Computed values

- gas-phase reaction Al(CH3CH(CH2)CH3)F2 → AlHF2 + CH3C(CH2)CH3: RPBE//PBE0-D3(BJ) (remark: not checked against measurements) molar enthalpy of reaction at 298 K 78.1 kJ/mol
- gas-phase abstraction from SiHCl3 by SiH3 to form SiHCl2 and SiH3Cl: ωB97M-V//ωB97X-D3(BJ) enthalpy change from reactants to products at 298 K 6.9 kJ/mol, ΔG of reaction at 100 °C and 1 bar 0.8 kJ/mol, ΔG of reaction at 200 °C and 1 bar -0.7 kJ/mol, ΔG of reaction at 300 °C and 1 bar -2.1 kJ/mol, ΔG of reaction at 400 °C and 1 bar -3.5 kJ/mol
- gas-phase oxidative addition Ir(Me-amd)(CO)2 + H2 → IrH2(Me-amd)(CO)2, Me-amd: N,N'-dimethylacetamidinate: ωB97M-V//ωB97X-D3(BJ) (remark: this method missed its lab check on transition metals' reaction enthalpies) enthalpy change from reactants to products at 298 K -28.7 kJ/mol, ΔG of reaction at 100 °C and 1 bar 17.4 kJ/mol, ΔG of reaction at 200 °C and 1 bar 30.0 kJ/mol, ΔG of reaction at 300 °C and 1 bar 42.7 kJ/mol, ΔG of reaction at 400 °C and 1 bar 55.5 kJ/mol
- the gas-phase ligand exchange MoI4 + AlH3 → MoHI3 + AlH2I: r2SCAN-D4//ωB97X-D3(BJ) (remark: not checked against measurements) enthalpy change from reactants to products at 298 K -20.4 kJ/mol
- gas-phase reaction Al(EtCp)Cl2 → AlHCl2 + cyclo[C(CHCH3)CHCHCHCH]: ωB97M(2)//PBE0-D3(BJ) (remark: not checked against measurements) molar enthalpy of reaction at 298 K 189.8 kJ/mol
- gas-phase reaction NbCl3 → NbCl2 + Cl: optB88-vdW//PBE0-D3(BJ) (remark: not checked against measurements) molar enthalpy of reaction at 298 K 431.1 kJ/mol
- the gas-phase reaction SnH3(NHtBu) → SnH3(NH2) + Me2C=CH2: PBE0-D3(BJ) (remark: not checked against measurements) reaction enthalpy change, ΔH_rxn (298 K) 67.7 kJ/mol, reaction entropy change at 298 K, 1 bar 178 J/(mol K)
- gas-phase reaction AlHI2 → AlI + HI: CCSD(T)//PBE0-D3(BJ) (remark: the same calculation in ωB97M-V missed its lab check) molar enthalpy of reaction at 298 K 199.7 kJ/mol
- gas-phase reaction SiCl3CH2CHCH2 → CH2CHCH2 + SiCl3: ωB97M-V//PBE0-D3(BJ) (remark: not checked against measurements) molar enthalpy of reaction at 298 K 328.2 kJ/mol
- the gas-phase silylation SiH2Cl2 + SiH2Cl2 → SiHCl2SiHCl2 + H2: CCSD(T)//ωB97X-D3(BJ) (remark: not checked against measurements) enthalpy change from reactants to products at 298 K 20.3 kJ/mol
- gas-phase reaction Al(CH3CH(CH3)O)(CH3)2 → AlH(CH3)2 + CH3C(CH3)O: rev-vdW-DF2//PBE0-D3(BJ) (remark: the same calculation in ωB97M-V missed its lab check) molar enthalpy of reaction at 298 K 177.8 kJ/mol
- gas-phase reaction CH3CHCCCH2 → CH2CHCCCH2 + H: PBE0-D3(BJ) molar enthalpy of reaction at 298 K 312.8 kJ/mol, ΔS at 298 K and 1 bar 115 J/(mol K)